DFT results

## monoclinic CoRu₅Nb₄ (C2/m, no. 12), (110) surface, 11.9 Å thin film
optPBE-vdW results
work function: 4.31 eV